Computed values

AlSb (F-43m) with Mg on 6.25% of the Al sites (1.1×10²¹ cm⁻³), periodic array of neutral dopants, at the undoped r2SCAN+rVV10 lattice, no spin-orbit coupling by r2SCAN (remark: not checked against measurements) → VBM shift upon doping, with host-core alignment 0.100 eV, unfolded weight at the valence band edge Ev 96 %, magnesium character of the valence band edge 0.7 %, CBM energy of the doped crystal relative to the pristine CBM, after alignment at the host cores 0.087 eV, unfolded weight at the conduction band edge Ec 97 %, fraction of the conduction band edge state on magnesium 0.7 %
Ti_Ge-doped rutile-type GeO2 (P42/mnm) at 4.17% Ge-site occupancy (1.5×10^21 cm^-3), periodic array of neutral dopants, at the undoped r2SCAN lattice, no spin-orbit coupling by TASK on r2SCAN geometries (remark: not checked against measurements) → VBM shift upon doping, with host-core alignment -0.007 eV, unfolded weight at the valence band edge Ev 100 %, titanium character of the valence band edge 0.1 %, CBM energy of the doped crystal relative to the pristine CBM, after alignment at the host cores 0.182 eV, unfolded weight at the conduction band edge Ec 94 %, fraction of the conduction band edge state on titanium 0.6 %
GaP (F-43m) with Al on 3.12% of the Ga sites (7.7×10²⁰ cm⁻³), periodic array of neutral dopants, at the undoped r2SCAN lattice, no spin-orbit coupling by LAK on r2SCAN geometries (remark: not checked against measurements) → VBM shift upon doping, with host-core alignment -0.015 eV, unfolded weight at the valence band edge Ev 100 %, aluminum character of the valence band edge 0.4 %, CBM energy of the doped crystal relative to the pristine CBM, after alignment at the host cores -0.009 eV, unfolded weight at the conduction band edge Ec 99 %, fraction of the conduction band edge state on aluminum 1.2 %
Zn-doped GaAlAs2 (P-4m2, 3.12% of Ga sites substituted, 3.4×10²⁰ cm⁻³), ordered alloy, periodic array of neutral dopants, at the undoped r2SCAN lattice, no spin-orbit coupling by LAK on r2SCAN geometries (remark: not checked against measurements) → VBM shift upon doping, with host-core alignment 0.061 eV, unfolded weight at the valence band edge Ev 94 %, zinc character of the valence band edge 2.1 %, CBM energy of the doped crystal relative to the pristine CBM, after alignment at the host cores 0.038 eV, unfolded weight at the conduction band edge Ec 97 %, fraction of the conduction band edge state on zinc 0.3 %
c-Si (Fd-3m) containing 1.5×10²¹ Se atoms per cm³ on lattice sites (3.12 at.%), periodic array of neutral dopants, at the undoped r2SCAN lattice, no spin-orbit coupling by HSE06 on r2SCAN geometries (remark: not checked against measurements; its carriers are neither clearly free nor bound) → VBM shift upon doping, with host-core alignment -0.188 eV, unfolded weight at the valence band edge Ev 94 %, selenium character of the valence band edge 3.5 %
GaN (hexagonal, P63mc) with 6.25% Ti occupancy on the Ga site (2.7×10²¹ cm⁻³), periodic array of neutral dopants, at the undoped r2SCAN lattice, site symmetry m, no spin-orbit coupling by TASK on r2SCAN geometries (remark: not checked against measurements; another form is close in energy, and other methods may prefer it; dopant states pin the Fermi level, so the carrier count is an estimate) → VBM shift upon doping, with host-core alignment -0.113 eV, unfolded weight at the valence band edge Ev 87 %, titanium character of the valence band edge 0.7 %, valence-band-edge spin splitting ΔEv (minority − majority) 0.005 eV, CBM energy of the doped crystal relative to the pristine CBM, after alignment at the host cores 0.098 eV, unfolded weight at the conduction band edge Ec 96 %
O-doped GaAlAs2 (P-4m2, 1.56% of As sites substituted, 3.4×10²⁰ cm⁻³), ordered alloy, periodic array of neutral dopants, at the undoped r2SCAN lattice, site symmetry mm2, no spin-orbit coupling by r2SCAN (remark: not checked against measurements; another form is close in energy, and other methods may prefer it) → VBM shift upon doping, with host-core alignment -0.031 eV, unfolded weight at the valence band edge Ev 94 %, oxygen character of the valence band edge 0.4 %, valence-band-edge spin splitting ΔEv (minority − majority) 0.005 eV, CBM energy of the doped crystal relative to the pristine CBM, after alignment at the host cores 0.033 eV, unfolded weight at the conduction band edge Ec 67 %
P-doped γ-InSe (space group R3m), 2% P on the Se sublattice, 3.4×10²⁰ cm⁻³, bulk layered crystal, periodic array of neutral dopants, site beside 3 In (in its layer's lower half, along z), at the undoped r2SCAN+rVV10 lattice, site symmetry 3m, no spin-orbit coupling by TASK on r2SCAN+rVV10 geometries (remark: not checked against measurements; another form is close in energy, and other methods may prefer it) → VBM shift upon doping, with host-core alignment 0.101 eV, unfolded weight at the valence band edge Ev 91 %, phosphorus character of the valence band edge 7.3 %, CBM energy of the doped crystal relative to the pristine CBM, after alignment at the host cores 0.038 eV, unfolded weight at the conduction band edge Ec 99 %, fraction of the conduction band edge state on phosphorus 0.7 %
2H-CdS (P6₃mc) with Al substituting for 2.78% of the Cd, 5.5×10²⁰ cm⁻³, periodic array of neutral dopants, at the undoped r2SCAN+rVV10 lattice, no spin-orbit coupling by TASK on r2SCAN geometries (remark: not checked against measurements) → VBM shift upon doping, with host-core alignment -0.038 eV, unfolded weight at the valence band edge Ev 91 %, aluminum character of the valence band edge 0.0 %, CBM energy of the doped crystal relative to the pristine CBM, after alignment at the host cores -0.083 eV, unfolded weight at the conduction band edge Ec 99 %, fraction of the conduction band edge state on aluminum 0.9 %
Ge-substituted α-Ga2O3 (R-3c) ([Ge] = 1.3×10²¹ cm⁻³, 3.12% of Ga sites), periodic array of neutral dopants, at the undoped r2SCAN lattice, no spin-orbit coupling by TASK on r2SCAN geometries (remark: not checked against measurements) → VBM shift upon doping, with host-core alignment -0.039 eV, unfolded weight at the valence band edge Ev 98 %, germanium character of the valence band edge 0.0 %, CBM energy of the doped crystal relative to the pristine CBM, after alignment at the host cores -0.171 eV, unfolded weight at the conduction band edge Ec 98 %, fraction of the conduction band edge state on germanium 4.3 %
Se-doped GaAlAs2 (P-4m2, 1.56% of As sites substituted, 3.4×10²⁰ cm⁻³), ordered alloy, periodic array of neutral dopants, at the undoped r2SCAN lattice, no spin-orbit coupling by TASK on r2SCAN geometries (remark: not checked against measurements) → VBM shift upon doping, with host-core alignment -0.028 eV, unfolded weight at the valence band edge Ev 98 %, selenium character of the valence band edge 0.5 %, CBM energy of the doped crystal relative to the pristine CBM, after alignment at the host cores -0.046 eV, unfolded weight at the conduction band edge Ec 97 %, fraction of the conduction band edge state on selenium 1.6 %
2H-CdS (P6₃mc) with Cl substituting for 1.39% of the S, 2.8×10²⁰ cm⁻³, periodic array of neutral dopants, at the undoped r2SCAN+rVV10 lattice, no spin-orbit coupling by TASK on r2SCAN geometries (remark: not checked against measurements) → VBM shift upon doping, with host-core alignment -0.019 eV, unfolded weight at the valence band edge Ev 98 %, chlorine character of the valence band edge 0.1 %, CBM energy of the doped crystal relative to the pristine CBM, after alignment at the host cores -0.051 eV, unfolded weight at the conduction band edge Ec 99 %, fraction of the conduction band edge state on chlorine 0.5 %